Simulation summary

the pseudobrookite Sc₂TiO₅ (010) surface (thickness t = 10.2 Å) was studied in HSE12s, where its CBM depth below vacuum equals 2.88 eV.